First-principles data

| Crystal | System | Functional | Al-P distance (bond to the leaving group) [Å] |
|---|---|---|---|
| first-formed intermediate in the aqueous reaction of HBr with the AlP model cluster AlCl2(H2O)-PH2 that cleaves the aluminum–phosphorus bond | 3 further explicit waters, etchant at 1 mol/L, its parts already together, a path on which the metal first binds the new group; at this point: with the bond whole and no new group other than water on the metal | B3LYP-D4/C-PCM | 2.547 |
| aqueous Al(OH)2(H2O)-PH2 | before any attack on the bond shown by the dash | B3LYP-D4/C-PCM | 2.360 |